{"compound": "Sr2AuGe3", "space_group": "Fmmm", "system": "Cd substituting for Au, 1 in 4", "method": "PBEsol", "electronic DOS in a window of about ±0.4 eV centered on the Fermi energy [states/eV per atom]": 0.291}
{"compound": "C15 Rh2Pu", "system": "neutral V_{Rh} defect, 24-atom cell", "method": "HSE06", "electronic DOS in a window of about ±0.4 eV centered on the Fermi energy [states/eV per atom]": 0.474, "spin polarization near EF [%]": 16.96, "cell spin magnetic moment [μ_B]": 39.46, "largest on-site spin moment [μ_B]": 4.864}
{"compound": "TaSe2", "space_group": "P-6m2", "method": "r2SCAN", "electronic DOS in a window of about ±0.4 eV centered on the Fermi energy [states/eV per atom]": 0.635}
{"compound": "Ir2Pu", "space_group": "#227", "system": "Ta_{Pu} defect, 1 in 8", "method": "r2SCAN", "electronic DOS in a window of about ±0.4 eV centered on the Fermi energy [states/eV per atom]": 1.429, "spin polarization near EF [%]": 53.65, "cell spin magnetic moment [μ_B]": 33.47, "largest on-site spin moment [μ_B]": 4.979}